Computed values

Ti2SiAsTe2 [P-4m2]
functional: rVV10
formation energy: -0.53 eV atom⁻¹